Simulation summary

At the optB88-vdW//rev-vdW-DF2 level, the reaction AlH(CH3)2* → AlH(CH3)* + CH3* on Al-terminated Al3Ta(110) precovered with 17.2 Al per nm² (1.4 nm² cell) (remark: this method puts whole depositions too far uphill; the surface itself rearranges) shows a reaction energy E_rxn, non-interacting separate adsorbates of 0.21 eV.